Simulation summary

Formula	Case	Method	Length of the new Ta-N bond in the product [Å]	Length of the new H-O bond in the product [Å]
α-cristobalite SiO₂(101) with a single-silanol surface concentration of 4.9 × 10¹⁴ cm⁻²	reaction O-Ta(NMe2)4* + N2H4 → O-Ta(NMe2)3(NHNH2)* + HNMe2 (co-reactant's ligand exchange; following O-H* + Ta(NMe2)5 → O-Ta(NMe2)4* + HNMe2; the grafted Ta is bonded to one O of the surface), calculated in a cell of 1.63 square nanometers	r2SCAN+rVV10	2.08	0.98